First-principles data

Crystal	Case	Functional	Remark	d(Mo–Cl) of the reacting pair at the TS [Å]	d(Cl–Ti) of the reacting pair at the TS [Å]
clean TiN(100)	reaction MoCl5 → MoCl4* + Cl* at a full inhibitor layer of octylphosphonic acid (bound by OctPO3H2 → PC8H18O3* + ½ H2; 5.0 per nm²), less one molecule per cell,, 1.78 nm² cell	r2SCAN+rVV10	an unconfirmed saddle	3.13	3.73